* trigonal Pr4Mn2As5 in No. 164: r2SCAN meta-GGA 5d-projected local density of states at the Fermi level per eV per praseodymium atom 0.37, 3d-projected local density of states at the Fermi level per eV per manganese atom 0.44, 4s-projected local density of states at the Fermi level per eV per arsenic atom 0.001, 4p-projected local density of states at the Fermi level per eV per arsenic atom 0.064
* orthorhombic Ba3MgZn in No. 63: r2SCAN meta-GGA 5d-projected local density of states at the Fermi level per eV per barium atom 1.18, 3d-projected local density of states at the Fermi level per eV per zinc atom 0.006
* orthorhombic Ca2Ni4Ge3 in No. 64: r2SCAN meta-GGA 3d-projected local density of states at the Fermi level per eV per calcium atom 0.27, 3d-projected local density of states at the Fermi level per eV per nickel atom 0.63, 4s-projected local density of states at the Fermi level per eV per germanium atom 0.056, 4p-projected local density of states at the Fermi level per eV per germanium atom 0.41
* triclinic Cu9Se8 in No. 1: r2SCAN meta-GGA 3d-projected local density of states at the Fermi level per eV per copper atom 0.52, 4p-projected local density of states at the Fermi level per eV per selenium atom 0.93
* Ti5Ta2Co2Zn in P4/mbm: r2SCAN meta-GGA 3d-projected local density of states at the Fermi level per eV per titanium atom 0.60, 5d-projected local density of states at the Fermi level per eV per tantalum atom 1.04, 3d-projected local density of states at the Fermi level per eV per cobalt atom 0.33, 3d-projected local density of states at the Fermi level per eV per zinc atom 0.013
* tetragonal Tm5Os4Ge10 in No. 127: r2SCAN meta-GGA 5d-projected local density of states at the Fermi level per eV per thulium atom 0.40, 5d-projected local density of states at the Fermi level per eV per osmium atom 0.84, 4s-projected local density of states at the Fermi level per eV per germanium atom 0.039, 4p-projected local density of states at the Fermi level per eV per germanium atom 0.29
* tetragonal LaAu2GaAl4 in No. 129: r2SCAN meta-GGA 5d-projected local density of states at the Fermi level per eV per lanthanum atom 0.53, 4f-projected local density of states at the Fermi level per eV per lanthanum atom 0.079, 5d-projected local density of states at the Fermi level per eV per gold atom 0.050, 4s-projected local density of states at the Fermi level per eV per gallium atom 0.016, 4p-projected local density of states at the Fermi level per eV per gallium atom 0.21, 3p-projected local density of states at the Fermi level per eV per aluminum atom 0.17
* monoclinic La2PdIn2 in No. 12: r2SCAN meta-GGA 5d-projected local density of states at the Fermi level per eV per lanthanum atom 0.80, 4f-projected local density of states at the Fermi level per eV per lanthanum atom 0.088, 4d-projected local density of states at the Fermi level per eV per palladium atom 0.16, 5s-projected local density of states at the Fermi level per eV per indium atom 0.042, 5p-projected local density of states at the Fermi level per eV per indium atom 0.54
* tetragonal Y2Cu2Al in No. 127: r2SCAN meta-GGA 4d-projected local density of states at the Fermi level per eV per yttrium atom 1.08, 3d-projected local density of states at the Fermi level per eV per copper atom 0.097, 3p-projected local density of states at the Fermi level per eV per aluminum atom 0.57
* hexagonal ZnC in No. 194: r²SCAN+rVV10 3d-projected local density of states at the Fermi level per eV per zinc atom 0.005, 2p-projected local density of states at the Fermi level per eV per carbon atom 0.039
* VMoAl in Cmcm: r2SCAN meta-GGA 3d-projected local density of states at the Fermi level per eV per vanadium atom 0.68, 4d-projected local density of states at the Fermi level per eV per molybdenum atom 0.38, 3p-projected local density of states at the Fermi level per eV per aluminum atom 0.13
* Cu7Ag in Fm-3m: r2SCAN meta-GGA 3d-projected local density of states at the Fermi level per eV per copper atom 0.091, 4d-projected local density of states at the Fermi level per eV per silver atom 0.062
* tetragonal Ca2Au5Ge2 in No. 123: r2SCAN meta-GGA 3d-projected local density of states at the Fermi level per eV per calcium atom 0.23, 5d-projected local density of states at the Fermi level per eV per gold atom 0.062, 4s-projected local density of states at the Fermi level per eV per germanium atom 0.047, 4p-projected local density of states at the Fermi level per eV per germanium atom 0.26
* Ba4SbOTe in Cmcm: r²SCAN+rVV10 5d-projected local density of states at the Fermi level per eV per barium atom 1.06, 5s-projected local density of states at the Fermi level per eV per antimony atom 0.006, 5p-projected local density of states at the Fermi level per eV per antimony atom 0.12, 2p-projected local density of states at the Fermi level per eV per oxygen atom 0.061, 5s-projected local density of states at the Fermi level per eV per tellurium atom 0.006, 5p-projected local density of states at the Fermi level per eV per tellurium atom 0.058
* tetragonal Sr2MgAg4Zn3 in No. 115: r2SCAN meta-GGA 4d-projected local density of states at the Fermi level per eV per strontium atom 0.71, 4d-projected local density of states at the Fermi level per eV per silver atom 0.033, 3d-projected local density of states at the Fermi level per eV per zinc atom 0.005
* monoclinic Hf2RhAu6 in No. 12: r2SCAN meta-GGA 5d-projected local density of states at the Fermi level per eV per hafnium atom 0.57, 4d-projected local density of states at the Fermi level per eV per rhodium atom 0.36, 5d-projected local density of states at the Fermi level per eV per gold atom 0.077
* hexagonal YCoP in No. 194: r2SCAN meta-GGA 4d-projected local density of states at the Fermi level per eV per yttrium atom 0.45, 3d-projected local density of states at the Fermi level per eV per cobalt atom 0.84, 3p-projected local density of states at the Fermi level per eV per phosphorus atom 0.25
* Sr3Au2Zn9 in Immm: r2SCAN meta-GGA 4d-projected local density of states at the Fermi level per eV per strontium atom 0.57, 5d-projected local density of states at the Fermi level per eV per gold atom 0.052, 3d-projected local density of states at the Fermi level per eV per zinc atom 0.005
* orthorhombic Zr3TaNi2 in No. 42: r2SCAN meta-GGA 4d-projected local density of states at the Fermi level per eV per zirconium atom 0.83, 5d-projected local density of states at the Fermi level per eV per tantalum atom 1.00, 3d-projected local density of states at the Fermi level per eV per nickel atom 0.29
* cubic Y2Ir6B in No. 225: r2SCAN meta-GGA 4d-projected local density of states at the Fermi level per eV per yttrium atom 0.18, 5d-projected local density of states at the Fermi level per eV per iridium atom 0.44, 2p-projected local density of states at the Fermi level per eV per boron atom 0.11
* tetragonal Nb2Ni2Sn in No. 136: r2SCAN meta-GGA 4d-projected local density of states at the Fermi level per eV per niobium atom 1.13, 3d-projected local density of states at the Fermi level per eV per nickel atom 0.55, 5s-projected local density of states at the Fermi level per eV per tin atom 0.031, 5p-projected local density of states at the Fermi level per eV per tin atom 0.16
* cubic ordered Ta0.5Nb0.5 in No. 221: r2SCAN meta-GGA 5d-projected local density of states at the Fermi level per eV per tantalum atom 1.09, 4d-projected local density of states at the Fermi level per eV per niobium atom 1.16
* Nb2FePd in P4/mmm: r2SCAN meta-GGA 4d-projected local density of states at the Fermi level per eV per niobium atom 0.70, 3d-projected local density of states at the Fermi level per eV per iron atom 0.61, 4d-projected local density of states at the Fermi level per eV per palladium atom 0.17
* orthorhombic Pd5Ge in No. 65: r2SCAN meta-GGA 4d-projected local density of states at the Fermi level per eV per palladium atom 0.50, 4s-projected local density of states at the Fermi level per eV per germanium atom 0.12, 4p-projected local density of states at the Fermi level per eV per germanium atom 0.22
* tetragonal Ti3WGa2 in No. 123: r2SCAN meta-GGA 3d-projected local density of states at the Fermi level per eV per titanium atom 0.62, 5d-projected local density of states at the Fermi level per eV per tungsten atom 0.41, 4s-projected local density of states at the Fermi level per eV per gallium atom 0.006, 4p-projected local density of states at the Fermi level per eV per gallium atom 0.14
* hexagonal TiMnC in No. 189: r2SCAN meta-GGA 3d-projected local density of states at the Fermi level per eV per titanium atom 0.16, 3d-projected local density of states at the Fermi level per eV per manganese atom 0.52, 2p-projected local density of states at the Fermi level per eV per carbon atom 0.096
* Sc5PdPt4 in P4/mmm: r2SCAN meta-GGA 3d-projected local density of states at the Fermi level per eV per scandium atom 0.53, 4d-projected local density of states at the Fermi level per eV per palladium atom 0.20, 5d-projected local density of states at the Fermi level per eV per platinum atom 0.23
* hexagonal Zr6NiSb2 in No. 189: r2SCAN meta-GGA 4d-projected local density of states at the Fermi level per eV per zirconium atom 0.90, 3d-projected local density of states at the Fermi level per eV per nickel atom 0.42, 5s-projected local density of states at the Fermi level per eV per antimony atom 0.007, 5p-projected local density of states at the Fermi level per eV per antimony atom 0.071
* monoclinic ordered MgGa0.5Al0.5 in No. 12: r2SCAN meta-GGA 4s-projected local density of states at the Fermi level per eV per gallium atom 0.075, 4p-projected local density of states at the Fermi level per eV per gallium atom 0.45, 3p-projected local density of states at the Fermi level per eV per aluminum atom 0.39
* orthorhombic RhSbO4 in No. 65: r2SCAN meta-GGA 4d-projected local density of states at the Fermi level per eV per rhodium atom 0.19, 5s-projected local density of states at the Fermi level per eV per antimony atom 0.011, 5p-projected local density of states at the Fermi level per eV per antimony atom 0.001, 2p-projected local density of states at the Fermi level per eV per oxygen atom 0.032
* hexagonal YNiP in No. 187: r2SCAN meta-GGA 4d-projected local density of states at the Fermi level per eV per yttrium atom 0.59, 3d-projected local density of states at the Fermi level per eV per nickel atom 0.40, 3p-projected local density of states at the Fermi level per eV per phosphorus atom 0.19
* tetragonal RaLa2Mn2O7 in No. 139: r²SCAN+U 6d-projected local density of states at the Fermi level per eV per radium atom 0.002, 5d-projected local density of states at the Fermi level per eV per lanthanum atom 0.006, 4f-projected local density of states at the Fermi level per eV per lanthanum atom 0.003, 3d-projected local density of states at the Fermi level per eV per manganese atom 0.23, 2p-projected local density of states at the Fermi level per eV per oxygen atom 0.062